Computed values

When the reaction I(g) → I(surface) on initially bare Au(100), after adsorbing 11.9 I per nm² (1.34 nm² cell) is calculated with rev-vdW-DF2//r²SCAN+rVV10 (remark: r2SCAN+rVV10 missed its lab check; a lower structure may exist; a rebuilt layer, which a real surface needn't reach), the avg. reaction energy, zero to current coverage is -1.87 eV. We ran r²SCAN ΔSCF on r²SCAN+rVV10 geometries on an F atom (bonded to C; F-C 1.36 Å; one of 3 alike) of intact adsorbed hexafluoroacetylacetone (enol) on clean monoclinic HfO2(001) slab (adsorbed at a surface density of 0.95 × 10¹⁴ per cm²) (remark: not checked against measurements; the surface is metastable, as it has a lower form; at best metastable, as a reacted form is lower; a bond of the surface opens) and found that its core-level F 1s binding-energy shift (relative to F bonded to C in gaseous Hhfac, F-C 1.35 Å) is -1.06 eV, its initial-state part of the F 1s shift (relative to F bonded to C in gaseous Hhfac, F-C 1.35 Å) is 0.15 eV and its final-state (screening) part of the F 1s shift (relative to F bonded to C in gaseous Hhfac, F-C 1.35 Å) is -1.21 eV.